Simulation summary

Compound	Symmetry	System	Method	Result
Hf2GeN	P6_3/mmc	-	SevenNet-0 (machine-learned potential)	C44 57.14 GPa; Poisson's ratio ν_H in the Hill approximation 0.335; polycrystalline longitudinal sound velocity 4.060 km/s; polycrystalline shear wave velocity 2.024 km/s; Debye temperature derived from elastic moduli 271.4 K
Mg2ZnO3	P4/nmm	+1.5% [100] uniaxial strain	r²SCAN	average volume per atom 10 Å³ per atom